At the r²SCAN+U+rVV10 level, monoclinic Tl₂MnBr₄ [P2₁/m] shows an electron mass (at 4° from c) of 0.47 m_e, an electron mass (along b) of 0.56 m_e and an electron mass (at 4° from the normal to the bc plane) of 0.82 m_e.
At the r²SCAN+rVV10 level, K2In3Br8 [C2/m] shows a volume of 32.4 Å³/atom.
According to r2SCAN, tetragonal Ti₂Pd₃Zn [P4mm] has a formation energy of -0.62 eV/atom.
At the r²SCAN+rVV10 level, monoclinic RbLaTiS₄ [P2₁/m] shows an electron density of states mass of 3.8 m_e, an effective density of conduction states at 300 K of 1.9e+20 per cm³, a distance to the next conduction band of 0.08 eV, a hole mass of 1.4 m_e, a hole density of states mass of 2.9 m_e and an effective density of valence states at 300 K of 1.3e+20 per cm³.
At the r²SCAN+rVV10 level, Cs2SrPa2S7 [I4/mmm] shows a hole mass (in the ab plane) of 0.88 m_e and a hole mass (along c) of 22 m_e.
At the r2SCAN level, monoclinic Y₇O₆F₉ [C2] shows a mean Bader basin volume (Y) of 12.2 Å³, a mean Bader basin volume (O) of 14.1 Å³ and a mean Bader basin volume (F) of 13.3 Å³.
At the r2SCAN level, hexagonal Zr₄C₂BiSb [P6̄m2] shows a permittivity at 633 nm (ε1) of -2.3 and a permittivity at 633 nm (ε2) of 15.
At the r2SCAN level, monoclinic Hf₆Co₅Rh [C2/m] shows a states at Fermi level with spin-orbit coupling of 0.45 per eV per atom and a cohesive energy with spin-orbit coupling of 5.80 eV/atom.
According to r2SCAN, MgIr4Sn6 [I-42m] (remark: metallic, and in good metals electrons carry most of the heat) has a bulk over shear modulus of 2.11, a longitudinal sound speed of 4.51 km/s, a transverse sound speed of 2.43 km/s, a mean sound speed of 2.71 km/s, a Debye temperature of 292 K and a minimum lattice thermal conductivity of 0.68 W/(m K).
According to r²SCAN+rVV10, orthorhombic Cs₂Au₂SnS₄ [Fddd] has an electron mass (along c) of 0.36 m_e, an electron mass (along b) of 0.46 m_e and an electron mass (along a) of 0.54 m_e.
At the r2SCAN level, Sr2Ir2Zn [Immm] shows a volume of 22.8 Å³/atom.
According to r²SCAN+rVV10, Tl3Bi2AsTe6 [C2/m] has an electrons per atom (filled shells, Bi 6p) of 2.6, a band centre from the valence band top (filled shells, Bi 6p) of -3.65 eV, an electrons per atom (filled shells, As 4s) of 2.0, a band centre from the valence band top (filled shells, As 4s) of -10.62 eV, an electrons per atom (filled shells, As 4p) of 2.9 and a band centre from the valence band top (filled shells, As 4p) of -3.95 eV.